First-principles data

Calculations on a nearest-neighbor Hf_Al–O_N pair in AlN (charge +1, spin 1/2, about C1 symmetry, nucleus: N with 4 Al at 1.88 to 1.89 Å, 3.55 Å from the atom with the most spin) with HSE06 hybrid DFT yield a ¹⁴N Fermi contact hyperfine constant of 28.8 MHz, an axial part b of the ¹⁴N hyperfine interaction (A∥ = a_iso + 2b) of 2.43 MHz, a ¹⁴N quadrupole coupling constant e²qQ/h of 0.20 MHz, an asymmetry parameter η of 0.73, a spin density integrated over the atom's Voronoi cell of 0.061 electrons and a s-orbital spin population in the atom's PAW sphere of 0.010 electrons.